Computed values

| formula | space group | case | functional | result |
|---|---|---|---|---|
| Li4AgBr5 | I4/mmm | at 0.5 GPa | PET-MAD-S 1.6 (machine-learned potential) | volume 21.3 Å³/atom |
| tetragonal TlCr2 | No. 139 | +0.5% uniaxial deformation along [001] | PBEsol | mean transverse strain -0.182 % |